Computed values

Task: estimate the GGA-PBEsol result for the (100) surface of CoAl6 (C2/m) (8.6 Å film) (remark: doubtful: it includes the strain energy of another functional's geometry).
Answer: E_surf 1.0 J m⁻²

Task: estimate the GGA-PBE result for the (010) surface of TaNbSb2 (Imm2) (9.3 Å film) (remark: doubtful: it includes the strain energy of another functional's geometry).
Answer: E_surf 1.6 J m⁻²

Task: estimate the WC result for the (111) surface plane of vacancy-ordered double perovskite Rb2SnBr6 (6.1 Å thick) (remark: doubtful: it includes the strain energy of another functional's geometry).
Answer: E_surf 0.1 J m⁻²

Q: What does EAM (force field) give for the (100) surface plane of PdNi (Pmmn, #59) (9.4 Å thick)?
A: The E_surf is 1.8 J m⁻².

Task: estimate the PET-MAD-S 1.6 (machine-learned potential) result for the (100) surface plane of tetragonal GeAs (9.3 Å thick).
Answer: E_surf 0.6 J m⁻²

Task: estimate the PET-MAD-S 1.6 (machine-learned potential) result for the (001) surface of LuN (Fm-3m) (9.5 Å film).
Answer: E_surf 1.5 J m⁻²

Q: What does GGA-PBE give for the (001) surface plane of TiAl4 (Immm, #71) (7.0 Å thick)?
A: The E_surf is 1.3 J m⁻².

Q: What does GGA-PBE give for the (010) surface plane of PtNiGe2 (P21/m, #11) (5.4 Å thick) (remark: doubtful: it includes the strain energy of another functional's geometry)?
A: The E_surf is 1.3 J m⁻².

Q: What does GGA-PBE give for the (11-20) surface plane of Rb6PAs (P-6m2, #187) (12.2 Å thick) (remark: doubtful: the cells may differ in a second way, such as a distortion that only some of them made, so their differences needn't come from the stated change)?
A: The E_surf is 0.2 J m⁻².

Q: What does MACE-MPA-0 (machine-learned potential) give for the (001) surface of anatase-type ZrO2 (I41/amd) (13.5 Å film)?
A: The E_surf is 1.1 J m⁻².
Measurements on ZrO2 (amorphous) find a mean surface energy of 0.7 J/m² (surface enthalpy, derived from experimental data).

Task: estimate the PET-OMat-S (machine-learned potential) result for the (100) surface plane of RuCoSi2 (P21, #4) (13.7 Å thick).
Answer: E_surf 2.4 J m⁻²

Q: What does GGA-PBEsol give for the (100) surface plane of theta-Al2O3 (17.4 Å thick) (remark: doubtful: it includes the strain energy of another functional's geometry)?
A: The E_surf is 0.8 J m⁻².
When Al2O3 (phase not stated) is measured, the mean surface energy is 0.9 J/m².